Crystal; Case; Method; Remark; Longitudinal surface stress along the 4.75 Å edge of the surface cell (negative if compressive) [N/m]; Surface stress σ_s perpendicular to the 4.75 Å cell vector (negative if compressive) [N/m]; Unsigned shear surface stress along the cell's 4.75 Å side [N/m]
unsupported (10-10) slab of corundum-type α-Al₂O₃ (space group R-3c) containing 12 cation layers; indexed on a 4.8 × 4.8 × 13.0 Å cell, with 2 NH3 taken up on each face per 62 Å² cell; r2SCAN+rVV10; not checked against measurements; -0.46; 0.18; 0.64